Ba<sub>3</sub>Ca<sub>3</sub>Bi<sub>2</sub>SbH<sub>3</sub> (R32), at a pressure of 4 GPa by hybrid DFT (HSE06) → calculated smallest direct gap 1.007 eV
CsSrH<sub>2</sub>F (P4/mmm) by BEEF-vdW (remark: without LO-TO splitting) → top optical phonon 946 cm⁻¹